When ScGaSiO5 [P2_1/c] is calculated with r2SCAN, the magnetization M is 0.0 μB per atom.
We ran r2SCAN+rVV10 on K5Hg3Sn2Bi [Cmc21] and found that its magnetization M is 0.0 μB per atom.
We ran r2SCAN+U on Ni2Ga2O5 [P-1] (remark: the magnetic order is undecided) and found that its magnetization M is 0.1 μB per atom.
When AlZr3N5 [C2/m] is calculated with r2SCAN, the magnetization M is 0.0 μB per atom.
We ran r2SCAN on CaRu2O6 [P-31m] and found that its magnetization M is 0.0 μB per atom.
When Mo19O49 [P1] is calculated with r2SCAN+U (remark: the magnetic order is undecided), the magnetization M is 0.1 μB per atom.
When HfFe2Si2 [Pbcm] is calculated with r2SCAN, the magnetization M is 0.0 μB per atom.
We ran r2SCAN on HfNb3Fe4Al16 [P4/mmm] (remark: the magnetic order is undecided) and found that its magnetization M is 0.4 μB per atom.
When ZnNi3S4 [Cmc2_1] is calculated with r2SCAN+rVV10, the magnetization M is 0.0 μB per atom.
We ran r2SCAN+U on FeScRuO5 [Cc] and found that its magnetization M is 0.0 μB per atom.
When WB6 [P-1] is calculated with r2SCAN, the magnetization M is 0.0 μB per atom.
We ran r2SCAN on Y3Sn [Pm-3m] and found that its magnetization M is 0.6 μB per atom.
We ran r2SCAN+rVV10 on Sc2Ag3Sb3 [P4mm] and found that its magnetization M is 0.0 μB per atom.
When HoOBr [P4/nmm] is calculated with r2SCAN+rVV10 (remark: 4f moments left out), the magnetization M is 0.0 μB per atom.
When Ti2TaN2 [P4/nmm] is calculated with r2SCAN, the magnetization M is 0.0 μB per atom.
When FePd6Au [P4/mmm] is calculated with r2SCAN, the magnetization M is 0.6 μB per atom.
When In2VAsSe6 [P2/c] is calculated with r2SCAN+rVV10 (remark: the magnetic order is undecided), the magnetization M is 0.3 μB per atom.
When CaCuZnMnSe4 [P4/nmm] is calculated with r2SCAN (remark: the magnetic order is undecided), the magnetization M is 0.5 μB per atom.
When Sr8Ru4WTeO24 [C2/m] is calculated with r2SCAN, the magnetization M is 0.0 μB per atom.
When Fe10AlB3 [Fm-3m] is calculated with r2SCAN, the magnetization M is 1.7 μB per atom.
We ran r2SCAN on Sr2CoTeSe5 [P21] and found that its magnetization M is 0.0 μB per atom.
We ran r2SCAN+rVV10 on VBi [Cmcm] and found that its magnetization M is 0.0 μB per atom.
When La2PtO5 [P4_2/m] is calculated with r2SCAN, the magnetization M is 0.0 μB per atom.
When Ba2FeCrO5 [P-3m1] is calculated with r2SCAN+U, the magnetization M is 0.0 μB per atom.
We ran r2SCAN+U on AlVO3 [R-3] (remark: the magnetic order is undecided) and found that its magnetization M is 0.0 μB per atom.
We ran r2SCAN+rVV10 on SrLuAgTe3 [P2_1/m] and found that its magnetization M is 0.0 μB per atom.
We ran r2SCAN+rVV10 on WO3 [R3c] and found that its magnetization M is 0.0 μB per atom.
When CaFeAl2 [Cmcm] is calculated with r2SCAN, the magnetization M is 0.5 μB per atom.
When Os2TiGe [Fm-3m] is calculated with r2SCAN+rVV10, the magnetization M is 0.0 μB per atom.
When Mg5Mn3O8 [R-3m] is calculated with r2SCAN+U, the magnetization M is 0.0 μB per atom.
We ran r2SCAN on Ag3(HSeO4)(SeO4) [P1] and found that its magnetization M is 0.0 μB per atom.
We ran r2SCAN on InTaN [P-3] and found that its magnetization M is 0.0 μB per atom.